DFT results

| Formula | Symmetry | System | Theory | Remark | Result |
|---|---|---|---|---|---|
| the reaction Ti(N(CH3)2)2Cl2(g) + 3 Al(CH3)3(g) → Al3Ti(s) + 2 CH3NCH2(g) + 9/2 C2H6(g) + 2 HCl(g) | - | - | r2SCAN+rVV10//rev-vdW-DF2 | this method missed its lab check, putting depositions too far uphill | reaction energy (electronic) 1.98 eV; Gibbs reaction energy at 200 °C, all gases at 1 bar each 0.20 eV; Gibbs reaction energy at 300 °C, all gases at 1 bar each -0.17 eV; Gibbs reaction energy at 400 °C, all gases at 1 bar each -0.52 eV |
| rutile GeO2 | P42/mnm | substitutional Mn impurity at the Ge site, lowest-energy configuration for each charge state | HSE | the supercell may bias an open shell's anisotropy; not checked against measurements | dE_f/dε for biaxial strain in the (001) plane, tension positive, q = 0 14 meV/%; strain derivative of the defect formation energy under uniaxial tension along [100], charge state 0 4 meV/% |
| amorphous 2:1:2 indium-gallium-zinc oxide | - | In atom (bonded to 6 O; 3.71 Å from the defect) at an O vacancy holding one H (charge +1; as H on metal; the missing O was bonded to 2 In and 2 Zn; nearest metals In at 2.1 Å, In at 2.3 Å, Zn at 2.5 Å, Zn at 3.1 Å and In at 3.7 Å) | r²SCAN | not checked against measurements; a learned potential made the glass; without the cell's charged background, about 0.2 eV higher per unit of positive charge; with the core hole its sign may differ | initial-state In 1s core-level binding energy shift relative to the In average in the defect-free film 0.16 eV; In 1s binding energy shift in the initial-state approximation, relative to the same atom without the defect 0.17 eV |
| gas-phase reaction Ge(OMe)4 → GeH(OMe)3 + HCHO | - | - | CCSD(T)//PBE0-D3(BJ) | not checked against measurements | ΔH_298K for the reaction 128.4 kJ/mol |
| layered hexagonal (held flat) GaN with Gd on 4.17% of the cation sites | - | stress-free, one quasi-random Ga46Gd2N48 cell | DFT-LDA | not checked against measurements | ΔE vs. wurtzite (B4) 451.8 meV per formula unit |
| gaseous AlFBr2 | - | name: dibromofluoroaluminium | B2GP-PLYP-D3(BJ)//ωB97X-D3(BJ) | not checked against measurements | E(neutral) − E(anion) with both at the neutral equilibrium geometry 0.22 eV; adiabatic electron affinity 1.34 eV; first VDE of the corresponding monoanion 2.56 eV |
| α-cristobalite SiO2(101) with 4.9 F per nm² | - | reaction Si* + F* + CF3COOH(g) → Si(CF3COO)* + HF(g) at a top Si atom (originally bonded to 3 O and 1 F), 1.63 nm² cell | rev-vdW-DF2//r2SCAN+rVV10 | not checked against measurements | energy of reaction for ligand uptake 0.54 eV |
| fluorinated monoclinic ZrO2(-111) surface at a F coverage of 18.0 nm⁻² | - | reaction Zr* + 4 F* + 2 HI(g) → Zr vacancy + ZrF2I2(g) + 2 HF(g) at a top Zr atom (originally bonded to already come out onto the surface, 6.4 Å from its site, and has 6 F), reconstructed surface, 1.33 nm² cell | RPBE//r2SCAN+rVV10 | r2SCAN+rVV10 missed its lab check on which materials etch; the surface has many rebuilt forms, and lower ones may exist; the surface is metastable, as it has a lower form | overall reaction energy per atom removed 1.62 eV |
| wurtzite GaN carrying Zn on the cation sublattice at 4.17% site occupancy and O on the anion sublattice at 4.17% site occupancy | - | zero stress, single Ga46Zn2N46O2 SQS, homogeneous polarization switching via the nonpolar h-BN-like phase | DFT-LDA | not checked against measurements | energy barrier for polarization reversal 460.1 meV per formula unit; E_reversed − E_initial (dopants fixed in place) -0.1 meV per formula unit |
| wurtzite ZnO | P63mc | Cu on Zn's site next to N on O's site, charge +2, spin 1, about Cs symmetry, nucleus: Zn with 4 O at 1.92 to 2.11 Å, 2.72 Å from the atom with the most spin, mean of 2 alike | DD-PBE0 on HSE06 geometries | - | ⁶⁷Zn electric quadrupole coupling e²qQ/h 32.2 MHz; atomic spin population (Voronoi partitioning) 0.010 electrons |
| Cl⁻ production by DEA to gas-phase NbCl5(PH3) with NbCl4(PH3) as the neutral fragment | - | - | r2SCAN-D4//ωB97X-D3(BJ) | not checked against measurements | minimum energy thermochemically required for the reaction at 0 K -0.45 eV |
| bare TiN(100) slab | - | reaction TiCl4 → TiCl3* + Cl* at a full inhibitor layer of acetylacetone (enol) (bound by Hacac → C5H7O2* + ½ H2; 3.4 per nm²), surface cell area 1.78 nm² | r2SCAN+rVV10 | not checked against measurements | transition-state energy relative to the separated reactants 0.36 eV; transition-state destabilization by the inhibitor (positive if raised), inhibited minus uninhibited surface at their respective best sites 3.49 eV; ΔE, separated reactants → adsorbed products -0.34 eV |
| Al | Fm-3m | Fe_Al at the ISF on the (111) plane | r²SCAN | not checked against measurements; the reference site may not be converged | segregation energy at the site closest to the fault plane (negative = bound) 0.055 eV; minimum segregation energy among sites near the fault, negative if attractive -0.045 eV |
| pristine Ru(0001) | - | Al atom (bonded to 2 C and Cl, and to 3 Ru of the surface) of intact adsorbed AlMe2Cl, surface concentration Γ = 0.99 nm⁻² | r2SCAN ΔSCF on r2SCAN+rVV10 geometries | its lab check passed, but had no case like this; its calibration, in a metal, may not carry over; at best metastable, as a reacted form is lower | Al 2p3/2 BE (vs. E_F, one-point calibration to experiment) 72.90 eV |
| the gas-phase reaction MoCpMe(CO)3 + H2 → MoHMe(CO)3 + CpH | - | - | r2SCAN-D4//PBE0-D3(BJ) | not checked against measurements | ΔH_298K for the reaction 233.7 kJ/mol |
| Mn at the coincidence interface of Mo(110) with bcc Ta(110) | - | one solute atom per 0.63 nm², matched at 9:8 surface cells, rotated by 19.5°, Ta strained by 1.1% and 1.1% | r²SCAN | this method missed its lab check; an idealized interface, with no sites tried inside the Ta; an atom of the conductor has entered the other material | solute-induced change in the work of separation per solute atom in the Rice-Wang model, solute on the Ta side after fracture (negative = embrittling) -1.17 eV; solute-induced change in work of separation, with the solute on the Ta side after fracture -0.30 J m-2 |
| extra Na atom in OSG (SiCOH) in which one quarter of the bridges are CH2 | - | defect charge +1, ensemble average over cells | r²SCAN | the glass is a bond-switching model | Bader charge of Na at the migration saddle point 0.92 e; total magnetic moment at the transition state of migration 0 μB; d_min(Na–X), X = any atom, migration saddle point 2.35 Å; glass strain energy at the top of the migration barrier 0.43 eV |
| β-Si3N4 | - | substitutional P impurity at the Si site, charge 0, spin 1/2, about C1 symmetry, nucleus: P with 4 N at 1.67 to 1.81 Å, part of the defect and with the most spin | HSE | this charge is never the stable one; the isotropic part lacks core polarization | isotropic ³¹P hyperfine coupling constant 716 MHz; ³¹P anisotropic hyperfine coupling constant b (A∥ = a + 2b) 123 MHz |
| amorphous In-Ga-Zn oxide (In:Ga:Zn = 1:1:4) | - | In atom (with a share of the trapped electrons; neighbours O at 2.10, 2.12, 2.13, 2.28 and 2.44 Å; nearest metal In at 3.20 Å; 2.17 Å from the defect) at an O vacancy (charge 0; the missing O was bonded to 2 In and 2 Zn; nearest metals In at 1.8 Å, In at 2.2 Å, Zn at 2.4 Å, Zn at 3.0 Å and Zn at 3.4 Å) | r2SCAN ΔSCF | not checked against measurements; a learned potential made the glass; it may ionize in a larger cell | In 3d core-level shift (CLS) from the mean In binding energy in the pristine film -0.37 eV |
| Al2O3 on Al0.25Ga0.75N(0001) | - | added F atom (bonded to 3 Al at 1.75 to 2.07 Å; 1.1 Å into the amorphous Al2O3 from the interface at the N face (000-1) of Al0.25Ga0.75N) at an O vacancy with added 2 F (charge 0; 1.2 Å into the amorphous Al2O3 from the interface at the N face (000-1) of Al0.25Ga0.75N) in a stack | HSE | one small model of the interface; the glass has partly ordered | ground-state F partial charge from intrinsic atomic orbitals -0.46 e |
| Sc- and F-doped o-ZrO2 (Pca2₁), Sc on 3.12% of cation sites and F on 1.56% of anion sites | - | zero stress, single Zr31ScO63F SQS, homogeneous polarization switching via Pbcm, O ions crossing the cation planes | r2SCAN+rVV10 | not checked against measurements | energy barrier for polarization reversal 126.3 meV per formula unit; E_reversed − E_initial (dopants fixed in place) 0.0 meV per formula unit; P_sp (half the switching charge along c) 65.6 μC/cm2 |
| amorphous In-Ga-Zn oxide (In:Ga:Zn = 10:1:1) | - | O atom (neighbours In at 2.13 Å (which has 5 O), In at 2.16 Å (5 O), In at 2.28 Å (6 O), In at 2.42 Å (5 O); 2.72 Å from the defect) at an O vacancy (charge 0; the missing O was bonded to 4 In; nearest metals In at 1.9 Å, In at 2.1 Å, In at 2.3 Å, In at 2.3 Å and In at 3.4 Å), 1 eV broadening, energy scale calibrated to ZnO's measured peak | LAK with a full core hole on r2SCAN geometries | such values missed their lab check; a learned potential made the glass | O K-edge absorption onset at a cross section of 0.25 Mb 530.89 eV; O K-edge XAS intensity-weighted average energy (IWAE, 528–548 eV) 538.02 eV; energy position of peak 1 of 3 in the O K-edge X-ray absorption near-edge structure 532.9 eV; E_peak (O K-edge XAS, 2nd of 3 peaks) 538.5 eV; O K-edge XAS peak energy E_peak (3rd of 3) 545.8 eV |
| dissociative electron attachment to gas-phase BH2(OH) forming OH⁻ and BH2 | - | - | B2GP-PLYP-D3(BJ)//ωB97X-D3(BJ) | not checked against measurements | minimum energy thermochemically required for the reaction at 0 K 4.67 eV |
| second intermediate in the aqueous cleavage of the Si-Si bond of Si(OH)2F-SiH3 (a cluster model of silicon) by OH⁻ | - | 3 further explicit waters, etchant at 1 mol/L, associative path; at this point: with the bond broken and a new group on the center | B3LYP-D4/C-PCM | - | Si–Si_LG distance (LG: leaving group) 4.186 Å |
| amorphous InGaZnO4 quenched at 270 K/ps | - | O atom (bonded to 1 In, 1 Ga and 1 Zn at 1.79 to 2.07 Å), quenched, defect-free, sample ID 4 | HSE06 on r2SCAN geometries | such values missed their lab check; a learned potential made the glass | ¹⁷O quadrupole coupling C_Q (eQV_zz/h) 6.03 MHz |
| acid-mediated hydrolysis of the silicon–bromine bond by aqueous H3O⁺ on a halogen-etched silicon surface modeled as a Si(SiH3)3–Br cluster | - | 3 additional explicit water molecules, 1 M etchant, associative mechanism | ωB97M-V/SMD//B3LYP-D4 | this method missed its lab check; rough, as its top isn't a saddle; probably too high, as the hydronium must stay beside the bond | gas-phase electronic contribution to the activation free energy at 25 °C 170.2 kJ/mol; contribution of implicit solvation to the free energy of activation at 25 °C -141.3 kJ/mol; ΔZPE term of the free-energy barrier ΔG‡ at 25 °C 3.2 kJ/mol; finite-temperature enthalpy correction to the Gibbs free energy barrier (without ZPVE) at 25 °C -4.1 kJ/mol; entropy term (-TΔS) of the free energy barrier at 25 °C 62.0 kJ/mol |
| amorphous indium-zinc oxide (1:1 In:Zn) | - | Zn atom (bonded to 4 O; 3.24 Å from the defect) at an O vacancy (charge +2; the missing O was bonded to 1 In and 3 Zn; nearest metals Zn at 1.9 Å, In at 2.1 Å, Zn at 2.2 Å, Zn at 3.1 Å and Zn at 3.2 Å) | HSE06 on r2SCAN geometries | such values missed their lab check; a learned potential made the glass | C_Q (e²qQ/h) of ⁶⁷Zn 24.6 MHz |
| aqueous cleavage of the Si-N bond of SiH-NH at a corner of the cage Si4(NH)6, whose other corners bear H (a cluster model of silicon nitride) by acid hydrolysis with H3O⁺ | - | 3 additional explicit water molecules, 1 M etchant, associative mechanism | PBE0-D3(BJ)/SMD//B3LYP-D4 | this method missed its lab check; a structure keeps a stray imaginary mode | Gibbs free energy of the second intermediate (adduct) relative to the separated reactants at 25 °C -31.0 kJ/mol |
| NiAl | Pm-3m | Mn migration by the vacancy mechanism, on Al's site, paired with a vacancy of Al | RPBE on r2SCAN geometries | not checked against measurements; activation energies built on it missed their lab check | migration barrier in all three dimensions 1.89 eV; highest transition-state energy among the impurity hops, referenced to the ground-state impurity–vacancy complex 1.89 eV |
| otherwise H-covered Si(111) | - | reaction SiHCl3(g) → SiHCl2* + Cl* (dissociative adsorption) at two neighbouring top atoms (bare Si and bare Si), 1.15 nm² cell | transition-state theory on r2SCAN+rVV10 | this method missed its lab check on barriers | log10 of the surface reaction rate constant in s⁻¹, starting from the adsorbed state, at 800 °C 10.5 |
| CoAl | Pm-3m | Cl migration by the interstitial mechanism, under 1 bar each of HCl and H2, as if the solution stayed dilute and no compound formed | PBEsol + harmonic transition-state theory on rescaled r2SCAN geometries and vibrations | not checked against measurements; run without spin, though r2SCAN would give the crystal moments; the small cell strains the interstitial, raising its energy; the small cell strains the saddle, raising its energy | log₁₀ of the permeability Φ (atoms m⁻¹ s⁻¹) at 100 °C -90.5; log₁₀ of the permeability Φ (atoms m⁻¹ s⁻¹) at 400 °C -42.5; log₁₀ of the permeability Φ (atoms m⁻¹ s⁻¹) at 800 °C -20.2 |
| the gas-phase dissociative electron attachment e⁻ + CH2FCH=CH2 → CHFCHCH2⁻ + H | - | parent molecule: 3-fluoropropene | ωB97M-V//ωB97X-D3(BJ) | not checked against measurements | minimum energy thermochemically required for the reaction at 0 K 3.02 eV |